Calculated properties

Formula; Space group; Theory; Remark; Maximum site-projected spin moment [μ_B]
Cr1 Ir3; R-3m; r2SCAN meta-GGA; doubtful: two programs disagree under PBEsol; 2.393